Simulation summary

Al4Hf3C6 (#166), (0001) biaxial strain, ε = +1.5% by PBEsol -> energy relative to the unstrained cell 8.029 meV/atom, mean in-plane stress, positive in tension 7.085 GPa
rock-salt strontium monotelluride (#225), -1.2% [001] uniaxial strain by PBE -> energy relative to the unstrained cell 1.359 meV/atom, uniaxial stress, positive in tension -0.937 GPa
In3Ga2P5 (#119), +2.4% [100] uniaxial strain by GFN1-xTB (tight binding) -> energy relative to the unstrained cell 3.562 meV/atom, uniaxial stress, positive in tension 1.931 GPa
LaLuY2O6 (P3m1), -2.25% biaxial strain in the (0001) plane, other dimensions held by PBE -> energy relative to the unstrained cell 17.16 meV/atom, mean in-plane stress, positive in tension -9.031 GPa
Ba2ZrTiO6 (#123), uniaxial strain ∥ [110]: +2%, transverse dimensions constant by MACE-MPA-0 (machine-learned potential) -> energy relative to the unstrained cell 4.781 meV/atom, uniaxial stress, positive in tension 5.267 GPa
Ga2NP (#115), uniaxial strain ∥ [100]: -3.6%, transverse dimensions constant by PBE -> energy relative to the unstrained cell 14.46 meV/atom, uniaxial stress, positive in tension -8.350 GPa
Pb2SSe, isolated sheet, -2% in-plane uniaxial strain perpendicular to the shortest lattice vector by LDA (remark: doubtful: it includes the strain energy of another functional's geometry) -> energy relative to the unstrained cell -5.622 meV/atom
GeSi3O8 (C2), +1.6% biaxial strain in the (001) plane by PBEsol -> energy relative to the unstrained cell 0.625 meV/atom, mean in-plane stress, positive in tension 0.776 GPa
GeSi2O6 (#5), ε_biax = +1% in the (001) plane, all other strains zero by CHGNet 0.3.0+D3(BJ) (machine-learned potential) -> energy relative to the unstrained cell 0.638 meV/atom, mean in-plane stress, positive in tension 0.763 GPa
Ge7C (#156), (0001) biaxial strain, ε = +1.6% by PBEsol -> energy relative to the unstrained cell 5.415 meV/atom, mean in-plane stress, positive in tension 2.754 GPa
TiSn3S8 (#166), +1% [11-20] uniaxial strain by LDA -> energy relative to the unstrained cell 0.444 meV/atom, uniaxial stress, positive in tension 0.656 GPa
Ru3RhCo2Al6 (#65), (001) biaxial strain, ε = +1.6% by r2SCAN (remark: doubtful) -> energy relative to the unstrained cell 8.182 meV/atom
alpha-trisilicon tetranitride (#159), (0001) biaxial strain, ε = +1.6% by PET-MAD-S 1.6+D3(BJ) (machine-learned potential) -> energy relative to the unstrained cell 7.813 meV/atom, mean in-plane stress, positive in tension 7.449 GPa
Sc2Ge2Te5 (P-3m1), +1.2% biaxial strain in the (0001) plane by rev-vdW-DF2 -> energy relative to the unstrained cell 1.973 meV/atom, mean in-plane stress, positive in tension 0.950 GPa
InAlO3 (#161), (0001) biaxial strain, ε = +1% by LDA -> energy relative to the unstrained cell 3.045 meV/atom, mean in-plane stress, positive in tension 4.774 GPa
Zn4S3Te (#8), (001) biaxial strain, ε = -3% by r2SCAN -> energy relative to the unstrained cell 15.10 meV/atom, mean in-plane stress, positive in tension -3.712 GPa
scandium orthoaluminate (#155), ε_biax = +1.5% in the (11-20) plane, all other strains zero by rigid-ion Morse (force field) -> energy relative to the unstrained cell 7.222 meV/atom, mean in-plane stress, positive in tension 7.380 GPa
HfZrTiGeO8 (#82), (001) biaxial strain, ε = +2% by PBE -> energy relative to the unstrained cell 11.19 meV/atom, mean in-plane stress, positive in tension 8.382 GPa
ScInAl2N4 (#156), (11-20) biaxial strain, ε = -1.5% by PET-MAD-S 1.6 (machine-learned potential) -> energy relative to the unstrained cell 5.235 meV/atom, mean in-plane stress, positive in tension -4.408 GPa
Ba2SnTiO6 (#123), ε_biax = +1% in the (110) plane, all other strains zero by PET-OMat-S (machine-learned potential) -> energy relative to the unstrained cell 3.026 meV/atom, mean in-plane stress, positive in tension 3.393 GPa
Fe2Co3Ag3 (#99), uniaxial strain ∥ [100]: +2.4%, transverse dimensions constant by SevenNet-0 (machine-learned potential) -> energy relative to the unstrained cell 3.206 meV/atom, uniaxial stress, positive in tension 2.965 GPa
h-tungstia (#191), -1.6% [0001] uniaxial strain by PET-OMAD-S (machine-learned potential) -> energy relative to the unstrained cell 7.204 meV/atom, uniaxial stress, positive in tension -9.836 GPa
Sn3SiO8 (#148), (10-10) biaxial strain, ε = -1.5% by PBE -> energy relative to the unstrained cell 6.664 meV/atom, mean in-plane stress, positive in tension -6.639 GPa
Al4GaP4Sb (#8), ε_biax = -4.5% in the (001) plane, all other strains zero by PBE -> energy relative to the unstrained cell 53.21 meV/atom, mean in-plane stress, positive in tension -9.192 GPa
SnGeSeTe (#38), (001) biaxial strain, ε = -0.75% by SevenNet-l3i5 (machine-learned potential) -> energy relative to the unstrained cell 1.187 meV/atom, mean in-plane stress, positive in tension -0.903 GPa
In5N2As3 (#5), (001) biaxial strain, ε = -1% by LDA -> energy relative to the unstrained cell 1.700 meV/atom, mean in-plane stress, positive in tension -1.271 GPa
Si2GeSn (#160), +1.6% [1-100] uniaxial strain by r2SCAN -> energy relative to the unstrained cell 2.307 meV/atom, uniaxial stress, positive in tension 1.926 GPa
chalcopyrite-type NaPN2, ε_biax = -2.4% in the (001) plane, all other strains zero by PBE -> energy relative to the unstrained cell 13.67 meV/atom, mean in-plane stress, positive in tension -8.650 GPa
SnSi2C3 (#8), (001) biaxial strain, ε = -0.75% by PET-OMat-S (machine-learned potential) -> energy relative to the unstrained cell 1.883 meV/atom, mean in-plane stress, positive in tension -3.296 GPa
PdNiSi2 (#31), (010) biaxial strain, ε = +2% by LAK (remark: doubtful: it includes the strain energy of another functional's geometry) -> energy relative to the unstrained cell -8.563 meV/atom
cadmium monosulfide (#186), ε_biax = +1.5% in the (10-10) plane, all other strains zero by PBEsol (remark: doubtful) -> energy relative to the unstrained cell 3.861 meV/atom
Be2TaVC2 (P-6m2), +0.75% biaxial strain in the (10-10) plane by PET-OMat-S (machine-learned potential) -> energy relative to the unstrained cell 1.621 meV/atom, mean in-plane stress, positive in tension 3.859 GPa